tetragonal LiKTe (P4/nmm, tetragonal), (001) plane strained biaxially by -2% by HSE03 => computed band gap 3.01 eV
PtCo2Ni (P3m1), -0.8% uniaxial strain along [1-100] by MACE-MPA-0 (machine-learned potential) => average volume per atom 12.5 Å^3/atom
orthorhombic Zr2NbScCl6 (Amm2, orthorhombic), P = 1.5 GPa by rVV10 => D_calc 4.088 g/cm³, mean nearest-neighbour (NN) spacing 2.590 angstrom, average distance from the Cl site to its first coordination shell 2.968 angstrom
Lu2AuAlSe5 (P3m1), at 2 GPa by rev-vdW-DF2 => computed band gap 0.00 eV
rhombohedral Zn5MgSe6 (R3, rhombohedral) by PBEsol => average volume per atom 23.1 Å^3/atom
CoAlO3 (R-3) by AM05 (remark: doubtful) => hole conductivity effective mass (directional harmonic mean) 4.059 m_e
B2PN, sheet, +1.6% uniaxial strain along a shortest lattice vector by LAK => valence band maximum below the vacuum level 5.37 eV
Cs2RbI3 (I4/mmm) by WC => computed band gap 3.91 eV